crystal; symmetry; system; theory; result
Ga2GeSe; I-42d, No. 122; gap: HSE06, wavelength: 589, thickness: 500; r2SCAN+rVV10 with independent particles and HSE06's gap; "variation of the optical absorption onset with polarisation 0.01 eV; absorption coefficient at 589 nm 7.81 per μm; photovoltaic efficiency limit for an absorber thickness of 500 nm 30.6 %; independent-particle electronic dielectric constant 11.22"
MgGaF5; C2221; gap: G0W0, wavelength: 157, thickness: 500; r2SCAN with independent particles and G0W0's gap; "variation of the optical absorption onset with polarisation 0.01 eV; absorption coefficient at 157 nm 0.00 per μm; photovoltaic efficiency limit for an absorber thickness of 500 nm 0.0 %; independent-particle electronic dielectric constant 1.92; Abbe number V_d 165.7"
orthorhombic calcium hafnate; Pnma, No. 62; gap: HSE06, wavelength: 257, thickness: 500; r2SCAN with independent particles and HSE06's gap; "variation of the optical absorption onset with polarisation 0.12 eV; absorption coefficient at 257 nm 0.00 per μm; photovoltaic efficiency limit for an absorber thickness of 500 nm 0.0 %; independent-particle electronic dielectric constant 3.82; Abbe number V_d 45.2"
CsSnSbTe3; P21/m; gap: G0W0, wavelength: 589, thickness: 500; r2SCAN+rVV10 with independent particles and G0W0's gap; "variation of the optical absorption onset with polarisation 0.55 eV; absorption coefficient at 589 nm 23.61 per μm; photovoltaic efficiency limit for an absorber thickness of 500 nm 30.9 %; independent-particle electronic dielectric constant 11.76"
Mg3NiO4; Pm-3m; gap: HSE06, wavelength: 589, thickness: 500; r2SCAN+U with independent particles and HSE06's gap; "variation of the optical absorption onset with polarisation 0.00 eV; absorption coefficient at 589 nm 0.00 per μm; photovoltaic efficiency limit for an absorber thickness of 500 nm 0.0 %; independent-particle electronic dielectric constant 3.31; Abbe number V_d 38.9"
CdZn2O3; Imm2, No. 44; gap: own, wavelength: 1390, thickness: 500; r2SCAN+rVV10 with independent particles and r2SCAN+rVV10's gap; "variation of the optical absorption onset with polarisation 0.03 eV; absorption coefficient at 1390 nm 3.82 per μm; photovoltaic efficiency limit for an absorber thickness of 500 nm 14.5 %; independent-particle electronic dielectric constant 5.84"